Compound; Space group; System; Theory; Remark; Principal ¹⁷O hyperfine value (smallest in size) [MHz]; Principal ¹⁷O hyperfine value (middle in size) [MHz]; Principal ¹⁷O hyperfine value (largest in size) [MHz]; Core-polarization part of the isotropic ¹⁷O hyperfine coupling [MHz]
orthorhombic HfO2; Pca21, #29; defect pair of a substitutional aluminum impurity at the hafnium site and a substitutional titanium impurity at the hafnium site, charge 0, spin 1/2, about C1 symmetry, nucleus: O with 1 Al at 2.01 Å, 2 Hf at 2.05 to 2.17 Å and 1 O at 2.26 Å, 2.26 Å from the atom with the most spin; HSE06; "a lower, rearranged state exists; the electron may be partly the host's own"; -18.8; -19.6; -134; 32.3
β-Ga2O3; C2/m; Fe on Ga's site next to interstitial Li, charge +1, spin 5/2, on the Ga site with 6 O at a mean 2.00 Å, about C1 symmetry, nucleus: O with 2 Ga at 1.84 Å and 1 Fe at 1.95 Å, 1.95 Å from the atom with the most spin; HSE06; -; -12.4; -15.4; -19.6; 2.83
theta-Al2O3; -; defect pair of a substitutional fluorine impurity at the oxygen site and a substitutional magnesium impurity at the aluminum site, charge -1, spin 1/2, on the O site with 3 Al at a mean 1.83 Å and the Al site with 6 O at a mean 1.93 Å, about C1 symmetry, nucleus: O with 2 Al at 1.74 to 1.79 Å and 1 Mg at 1.99 Å, 3.46 Å from the atom with the most spin; HSE06; this charge is never the stable one; -71.1; -71.5; -88.0; 2.97
monoclinic ZrO2; P21/c, #14; defect pair of a substitutional fluorine impurity at the oxygen site and a substitutional magnesium impurity at the zirconium site, charge 0, spin 1/2, on the O site with 3 Zr at a mean 2.09 Å, about C1 symmetry, nucleus: O with 3 Zr at 2.03 to 2.18 Å, 2.91 Å from the atom with the most spin; HSE06; this charge is never the stable one; 0.29; 0.64; -13.6; 3.84